First-principles data

(101̄0) LaNb₃O₉ surface (P6₃/m)
functional: G₀W₀@r2SCAN, with the vacuum from r2SCAN
G0W0 ionization potential: 9.28 eV
G0W0 electron affinity: 3.20 eV

α-tin selenide (Pnma), no spin
functional: r2SCAN+rVV10
E_form: -0.5 eV/atom
observed: SnSe (Pnma): formation enthalpy = -0.466 eV/atom (298 K)

Mo₃Ga₃Si₂As (C2)
functional: r2SCAN+rVV10
shear modulus of elasticity: 134 GPa
Young's modulus (Y): 325 GPa

Sc₇Pd₃₉AlSn₈Si (Imm2)
functional: DFT (r2SCAN)
E_form: -0.7 eV/atom

KY₂SbTe₂ (P3̄m1)
functional: r2SCAN+rVV10
ρ: 4.97 g/cm3
E_compound − E_competing phases: 8 meV/atom
crystal binding energy relative to isolated atoms: 4.47 eV/atom

TlCa3InTe4 (P-3m1)
functional: DFT (r2SCAN)
volume per atom: 33 A^3/atom

Zr₃In₂C₂Bi₂ (R3̄m)
functional: DFT (r2SCAN)
volume per atom: 22 A^3/atom

CuP₁₅ (P2₁/c)
functional: derived from HSE06, and from the study of doping limits (r2SCAN, against HSE06's band edges)
energy difference between the n-type and p-type doping limits: 0.88 eV